{"formula": "AlN", "case": "C_N-Be_Al associate, q = +1, S = 1/2, approximate Cs symmetry", "xc": "DD-PBE0 on HSE06 geometries", "remark": "this charge is never the stable one", "integrated spin density summed over all Al sites [electrons]": 0.18, "integrated spin density summed over all Be sites [electrons]": 0.00, "integrated spin density summed over all C sites [electrons]": 0.56, "integrated spin density summed over all N sites [electrons]": 0.26}
{"formula": "corundum (Al2O3)", "case": "point defect Ir_i, -2 charge state, S = 1/2, symmetry close to C1", "xc": "r2SCAN on HSE06 geometries", "remark": "a lower, rearranged state exists", "integrated spin density summed over all Al sites [electrons]": 0.04, "integrated spin density summed over all Ir sites [electrons]": 0.64, "integrated spin density summed over all O sites [electrons]": 0.32}